Compound; Functional; Remark; κAF(600 K) [W/m-K]
HfO₂-Ta₂O₅-La₂O₃ glass (molar ratio 57.1:25:17.9); r²SCAN+rVV10; "a learned potential made the glass; this method failed its lab check; its conductivities tend to be low"; 0.876